{"compound": "AgInSeTe", "space_group": "I2₁2₁2₁", "method": "HSE06 hybrid DFT", "calculated direct band gap [eV]": 0.935}
{"compound": "K₂Ag₂ThS₄", "space_group": "C2/m", "system": "ε_[100] = -1.6%, uniaxial", "method": "B3PW91", "calculated direct band gap [eV]": 2.876}
{"compound": "NaBiSSe", "space_group": "R3m", "method": "HSE06 hybrid DFT", "calculated direct band gap [eV]": 2.099}
{"compound": "YSc₂InN₄", "space_group": "I4/mmm", "system": "ε_[110] = -1%, uniaxial", "method": "DD-RSH-CAM", "calculated direct band gap [eV]": 1.840}